Crystal; Space group; System; Theory; Remark; Result
(111)-oriented polar orthorhombic ZrO2 (space group Pca2_1) between short-circuited (0001)-oriented ruthenium electrodes; -; 6 cation planes thick, hcp Ru strained to fit the film, abrupt single-domain model, polarization counted from cubic fluorite, with 1 O removed for each outermost cation at its top interface, polarized toward the top interface; PBEsol with a finer k-mesh on r2SCAN+rVV10 geometries; the same calculation in HSE06 missed its lab check; "n-type Schottky barrier with polarisation pointing away from the interface 1.28 eV; EC − EF at the interface that the polarisation points towards 1.01 eV; hole barrier height for polarization directed away from the interface 2.52 eV; depth of the valence-band maximum below the electrode Fermi level (P toward the interface) 2.79 eV"
amorphous In-Ga mixed oxide with a molar In-to-Ga ratio of 2:1; -; "Ga atom (bonded to 5 O; 3.02 Å from the defect) at an O vacancy holding two H (charge 0; as two H on metals; the missing O was bonded to 1 In and 2 Ga; nearest metals Ga at 1.9 Å, Ga at 2.0 Å, In at 2.5 Å, In at 3.1 Å and In at 3.3 Å)"; LAK on r2SCAN geometries; "such values missed their lab check; a learned potential made the glass; the sign means little, as η is near 1"; ⁷¹Ga quadrupole coupling constant (C_Q) 14.5 MHz
Ag adatom on Al(110); -; -; r2SCAN+rVV10; -; energy change for site exchange with a surface atom -0.151 eV
V_O with added H near the a-La2O3/a-HfO2 interface; -; 0.5 Å deep in a-HfO2, measured from interface 1; HSE06; "one site in one model; not checked against measurements"; binding energy of H relative to interstitial H at 3.5 Å into the amorphous HfO2, positive for bound, EF at the a-La2O3 CBM -0.68 eV
cubic Y2O3; -; Si on the Y site, Y site in a shell of 6 O, mean radius 2.28 Å, charge states 0 and -1 with net moments of 1 μB and 0 μB respectively, the -1 state being metastable; r²SCAN; "one charge is never the lowest (negative U); a lower electronic state was found; one charge would lose its carrier to a band; such barriers missed their lab check, and real ones can be far lower"; "electron capture barrier Eb (classical, CCD, initial charge state q = 0) 0.27 eV; Marcus barrier height for electron trapping at the defect with charge 0 0.26 eV"
OH-terminated monoclinic HfO2(001) (7.6 bridging OH nm⁻²); -; "band of the Hf-Cl stretch of Cl bonded to Hf (the lower in wavenumber of 2 such; one mode per cell) at the reacting site before the step O-H* + O-HfCl3* → (O)2HfCl2* + HCl (earlier: HfCl4 binds at O-H and loses Cl as HCl; one surface proton had also moved), computational cell 1.1 nm² in area"; rev-vdW-DF2; "not checked against measurements; less sure, as it couples to atoms that were held"; IR intensity per cell from the dynamic dipole normal to the surface 11 km/mol
Si2H6 adsorbed on α-cristobalite SiO2(101) with 4.9 F per nm²; -; coverage 0.61 per nm², intact; r2SCAN+rVV10; some Bader basins are ill defined; adsorbate net charge from Bader analysis 0.03 e
the aqueous cleavage of the Si-O bond of Si(OH)3-OSi(CH3)3 (a cluster model of a silylated oxide or low-k film) by water; -; 3 further explicit waters, in pure water, associative path; PBE0-D3(BJ)/SMD//B3LYP-D4; this method missed its lab check; "Gibbs free energy of association of the separated reactants into the reactant complex at 25 °C 6.7 kJ mol⁻¹; Gibbs free energy of the first intermediate (adduct) relative to the separated reactants at 25 °C 93.9 kJ mol⁻¹; ΔG of the second intermediate vs. separated reactants (adduct, 25 °C) 81.7 kJ mol⁻¹; G_rel of the product complex (25 °C, reference: infinitely separated reactants) 20.2 kJ mol⁻¹"
amorphous In-Ga-Zn oxide (In:Ga:Zn = 1:4:1); -; "Ga atom (bonded to 4 O; 3.41 Å from the defect) at an O vacancy holding one H (charge -1; as H on metal; the missing O was bonded to 1 In, 1 Ga and 1 Zn; nearest metals Zn at 2.2 Å, Ga at 2.2 Å, In at 2.5 Å, Ga at 2.8 Å and Zn at 3.1 Å)"; HSE06 on r2SCAN geometries; "such values missed their lab check; a learned potential made the glass; it may ionize in a larger cell; metals trap two of the electrons, and in HSE06 such forms are almost never as stable as charge +1"; ⁷¹Ga quadrupole coupling constant (C_Q) -17.3 MHz
an extra Ti atom in amorphous SiO2; -; charge 0, mean over cells' lowest sites; r²SCAN; a learned potential made the glass; "electrons lost by Ti according to Bader charge analysis 1.75 e; net spin moment 2 μ_B"
V_O near the SiO2/Al0.25Ga0.75N interface on the polar faces of Al0.25Ga0.75N; -; 5.6 Å into the amorphous SiO2 from interface 1, the metal face, (0001), of Al0.25Ga0.75N against SiO2, at a site bonded to 2 Si, Fermi level at the VBM of Al0.25Ga0.75N, against O2 molecules; r²SCAN; "one site in one model; not checked against measurements"; formation energy, charge state 0 6.44 eV
reaction Ti(N(CH3)2)3Cp(g) + 25/8 SiH2I2(g) → TiSi(s) + SiI4(g) + 3 CH3NCH2(g) + 5/2 C2H4(g) + 9/8 SiI2(g) + 17/8 H2(g); -; -; ωB97M(2) with measured sublimation enthalpies and rev-vdW-DF2's formation energy of the solid; the same calculation in ωB97M-V missed its lab check; reaction enthalpy ΔH at T = 298 K 5.30 eV
diamond cubic Si; Fd-3m; Pt on Si's site next to interstitial H, in its lowest form at each charge; HSE06; the spin is unsure; "hydrostatic strain-induced shift in formation energy for charge state q = -1 at ΔV/V = -1.5%, with EF at the valence band maximum 4 meV; hydrostatic strain-induced shift in formation energy for charge state q = -1 at ΔV/V = +1.5%, with EF at the valence band maximum -6 meV; ΔEf at -2% biaxial strain in the (001) plane, lowest-energy defect orientation, q = -1, EF = E_VBM -277 meV; ΔEf at +2% biaxial strain in the (001) plane, lowest-energy defect orientation, q = -1, EF = E_VBM -327 meV; formation enthalpy change of the defect in charge state -1 with uniaxial loading along [110] to -1% strain, preferred orientation, Fermi energy at the valence-band edge -179 meV"
amorphous In-Ga mixed oxide with a molar In-to-Ga ratio of 1:5; -; Ga atom (bonded to 5 O at 1.82 to 2.15 Å), pristine, quenched model 4; HSE06 on r2SCAN geometries; "such values missed their lab check; a learned potential made the glass"; ⁷¹Ga quadrupole coupling constant (C_Q) -26.7 MHz
Ge-I; -; S on a lattice site, defect charge +2, conc. 1E20 cm-3, temp. 300 K, relaxation-time approx., w/o free-carrier scattering; PBEsol (partly with r2SCAN force constants) + T-matrix and Boltzmann transport; "the same calculation in r2SCAN missed its lab check on dopants that give free carriers; from a small supercell, whose images affect the defect strongly; the host's gap nearly or wholly closes in this functional; the force constants are rough; sensitive to a small gap between the defect's levels"; "frequency at which the cumulative κL reaches 50% of its total 1.1 THz; MFP below which phonons contribute 50% of the lattice thermal conductivity 640 nm"
wurtzite GaN with Sr on 8.33% of the cation sites and Hf on 8.33% of the cation sites; -; stress-free, one quasi-random Ga40Sr4Hf4N48 cell; r²SCAN; not checked against measurements; open-circuit longitudinal sound velocity along the c axis 6.87 km s⁻¹